cluster of 4 Sb atoms on adsorbate-free Si(100) in the p(2×2) buckled-dimer reconstruction, lowest-energy 3D or upright configuration by r2SCAN+rVV10 => shortest Sb-Sb distance within the cluster 2.85 Å, shortest distance to a surface Si atom 2.59 Å, net Hirshfeld spin moment on the cluster 0.0 μB, adhesion energy against the free cluster frozen in this shape (positive if bound) 6.96 eV